MnFeSSe, atomically thin sheet by DFT (PBEsol) (remark: doubtful) → magnetic moment per atom 0.3 μB per atom
Ge<sub>2</sub>Mn<sub>3</sub>O<sub>8</sub> in P2<sub>1</sub>/c, #14 by PBE+U → magnetic moment per atom 1.0 μB per atom